Calculated properties

We ran vdW-DF-cx on hexagonal WMoTe4 (P-6m2) (+1.6% uniaxial strain parallel to [1-100]) and found that its strain energy per atom is 2.737 meV per atom and its stress along the uniaxial loading direction (positive for tension) is 2.010 GPa. When trigonal InGaSb2 (P3m1) (-1% (0001) biaxial strain) is calculated with PBEsol, the strain energy per atom is 2.454 meV per atom and the average in-plane stress (tensile positive) is -1.067 GPa. When trigonal K2PtC2 (P-3m1) (shear strain of +5.4% between the [11-20] and [1-100] directions) is calculated with PET-MAD-S 1.6 (machine-learned potential), the strain energy per atom is 2.379 meV per atom and the shear component of the stress tensor is 0.625 GPa. We ran optB88-vdW on hexagonal perovskite caesium magnesium chloride ((0001)-plane biaxial strain: -4.5%, cell clamped out of plane) and found that its strain energy per atom is 24.10 meV per atom and its average in-plane stress (tensile positive) is -3.249 GPa.